Computed values

Ag2RbCl3 (Immm)
functional: HSE06
net magnetic moment μ: 0.00 μ_B/atom